Computed values

We ran DFT-PBE on cubic hafnia (space group Fm$\bar{3}$m, #225) (remark: doubtful: it includes the strain energy of another functional's geometry) and found that its relative energy vs. the P21/c polymorph is 95.61 meV atom⁻¹.